1. acid–base equilibrium [Ni(C3H4N2)2(H2O)4]²⁺ ⇌ H⁺ + [Ni(C3H4N2)2(OH)(H2O)3]⁺ in aqueous medium, ligand, in any protonation state: pyrazole: r2SCAN-D4/SMD//B3LYP-D4 with 12 explicit outer waters (remark: the same calculation in ωB97M-V/SMD missed its lab check; the method's mean absolute error on like measurements is 2.6 log units) pKa at 25 °C 5.9